Formula; Space group; Functional; Result
Na₃BO₃ (sodium orthoborate); P6₃/m; r2SCAN+U ΔSCF; ΔE_Stokes(Eu²⁺) 0.71 eV
SrAl2S4; P21; r2SCAN+U ΔSCF; "ΔE_Stokes(Eu²⁺) 0.19 eV; Eu²⁺ 5d electron binding energy relative to the conduction band edge 1.10 eV"